1. Rh2Cu5 (C2/c): PBEsol lowest zone-centre optic mode frequency (negative when imaginary) 99.13 cm-1
2. W$_{2}$Rh$_{3}$Zn intermetallic (P4/mmm): PBEsol lowest zone-centre optic mode frequency (negative when imaginary) 85.06 cm-1
3. TiSiO$_{4}$ (P6$_{3}$mc): MACE-MPA-0 (machine-learned potential) lowest zone-centre optic mode frequency (negative when imaginary) -65.37 cm-1
4. AgSn$_{5}$Sb$_{4}$ (silver tin antimonide) (I4/mmm): PBEsol lowest zone-centre optic mode frequency (negative when imaginary) 12.23 cm-1
5. V2GaC (R-3m): PET-MAD-S 1.6 (machine-learned potential) lowest zone-centre optic mode frequency (negative when imaginary) 133.8 cm-1
6. Co$_{8}$Cu intermetallic (I4/mmm): MEAM (force field) lowest zone-centre optic mode frequency (negative when imaginary) 166.4 cm-1
7. Ti$_{2}$Mo$_{2}$Rh intermetallic (I4/mmm): PBEsol lowest zone-centre optic mode frequency (negative when imaginary) 125.6 cm-1
8. La$_{3}$AgAl$_{3}$Ge$_{2}$ (lanthanum silver aluminum germanide) (P$\bar{6}$2m): SevenNet-0 (machine-learned potential) lowest zone-centre optic mode frequency (negative when imaginary) 43.56 cm-1
9. Sb$_{4}$SeTe$_{5}$ (P2/m): MACE-MPA-0+D3(BJ) (machine-learned potential) lowest zone-centre optic mode frequency (negative when imaginary) 51.26 cm-1
10. TaWS$_{4}$ (tantalum tungsten sulfide) (Pmmn): rVV10 lowest zone-centre optic mode frequency (negative when imaginary) 20.36 cm-1
11. Zn$_{6}$Se$_{5}$Te (P31m): PET-OMAD-S (machine-learned potential) lowest zone-centre optic mode frequency (negative when imaginary) 47.71 cm-1
12. SrPd$_{4}$Si$_{4}$ (strontium palladium silicide) (I4/m): PBEsol lowest zone-centre optic mode frequency (negative when imaginary) 24.88 cm-1
13. AlP3 (R-3m): PBEsol lowest zone-centre optic mode frequency (negative when imaginary) 136.2 cm-1
14. Mg$_{3}$Zr$_{4}$ intermetallic (I4/mmm): EAM (force field) lowest zone-centre optic mode frequency (negative when imaginary) 52.67 cm-1
15. Hf2IrSi2 (P4/mbm): PET-MAD-S 1.6 (machine-learned potential) lowest zone-centre optic mode frequency (negative when imaginary) 66.03 cm-1
16. IrCuZnGa intermetallic (I$\bar{4}$m2): PBEsol lowest zone-centre optic mode frequency (negative when imaginary) 90.95 cm-1
17. Mg2HgZn2Se5 (I-4m2): PBEsol lowest zone-centre optic mode frequency (negative when imaginary) 28.02 cm-1
18. CdHg$_{2}$ZnS$_{4}$ (cadmium mercury zinc sulfide) (P3m1): PBEsol lowest zone-centre optic mode frequency (negative when imaginary) 22.20 cm-1
19. HfCo$_{4}$As$_{2}$ (hafnium cobalt arsenide) (P4$_{2}$/mnm): r2SCAN (remark: doubtful) lowest zone-centre optic mode frequency (negative when imaginary) 75.62 cm-1
20. SnGeSe$_{4}$ (P$\bar{4}$2c): PBEsol lowest zone-centre optic mode frequency (negative when imaginary) 41.15 cm-1
21. Mn$_{2}$Fe$_{5}$Co intermetallic (I4mm): MEAM (force field) lowest zone-centre optic mode frequency (negative when imaginary) 113.9 cm-1
22. Ti$_{2}$MoFe intermetallic (P4/mmm): PET-OMat-S (machine-learned potential) lowest zone-centre optic mode frequency (negative when imaginary) 139.5 cm-1
23. Co$_{4}$Ni$_{8}$Cu intermetallic (C2/m): EAM (force field) lowest zone-centre optic mode frequency (negative when imaginary) 83.55 cm-1
24. BaY2O2 (I4/mmm): SevenNet-0 (machine-learned potential) (remark: doubtful: it relaxed to a cell whose proportions differ from the given one's by over 8%) lowest zone-centre optic mode frequency (negative when imaginary) 24.80 cm-1
25. RbCrVCl6 (P312): MACE-MPA-0 (machine-learned potential) lowest zone-centre optic mode frequency (negative when imaginary) 51.72 cm-1
26. MnCo3Ga4 (P4/mmm): PET-OMat-S (machine-learned potential) lowest zone-centre optic mode frequency (negative when imaginary) 79.51 cm-1
27. Pt$_{2}$Au$_{2}$Cu$_{3}$ intermetallic (P$\bar{1}$): EAM (force field) lowest zone-centre optic mode frequency (negative when imaginary) 65.97 cm-1
28. Cd$_{3}$Zn$_{2}$SeTe$_{4}$ (R3m): PBEsol lowest zone-centre optic mode frequency (negative when imaginary) 22.85 cm-1
29. Y2GaSi2 (Immm): PBEsol lowest zone-centre optic mode frequency (negative when imaginary) 115.1 cm-1
30. Ni$_{3}$CuAl$_{2}$ intermetallic (Cmmm): MACE-MPA-0 (machine-learned potential) lowest zone-centre optic mode frequency (negative when imaginary) 139.4 cm-1
31. PbSbO$_{2}$I (P2$_{1}$/m): r2SCAN lowest zone-centre optic mode frequency (negative when imaginary) 42.60 cm-1
32. Fe3CoPt4 (P4/mmm): EAM (force field) lowest zone-centre optic mode frequency (negative when imaginary) 50.28 cm-1